Calculated properties

- chalcopyrite AlCuS₂, +3% uniaxial deformation along [001], cell otherwise fixed: r2SCAN meta-GGA calculated band gap 2.12 eV; vs experiment: unstrained AlCuS2 (chalcopyrite, I-42d): band gap 3.5 eV
- AlNiRuSc (space group F4̄3m): HSE06 hybrid DFT near-Fermi-level density of states (DOS, window half-width ≈ 0.2 eV) 0.135 states/eV per atom, shear modulus (VRH average) 99.04 GPa, Hill-averaged Young's modulus 247.6 GPa, C11 303.8 GPa, C12 95.97 GPa, C44 95.92 GPa
- TiZr2S3Se3 (space group P3m1): r2SCAN+D3(BJ) (remark: without LO-TO splitting) maximum zone-center phonon frequency (no LO-TO splitting) 342 cm⁻¹
- CaPb₂AsBr₂Cl (space group P4/mmm), using the Pb₂CaSbBr₂Cl cell parameters: DFT (PBEsol) (remark: without LO-TO splitting) maximum zone-center phonon frequency (no LO-TO splitting) 132 cm⁻¹
- FeRuCuAl3 (space group I4/mmm): PET-OMat-S (machine-learned potential) mean atomic volume 12.9 Å^3/atom
- ThSrI₆ (space group R3̄): HSE06 hybrid DFT calculated min. direct gap 4.230 eV
- Li2O (space group P42/mnm), +3% biaxial strain in the (001) plane: DFT-LDA calculated min. direct gap 3.140 eV
- scheelite-type VYO₄, biaxial ε∥ = -1%, (100) plane: HSE06 hybrid DFT calculated band gap 4.36 eV; vs experiment: unstrained VYO4 (I41/amd): band gap 3.7 eV (host lattice of activated phosphor)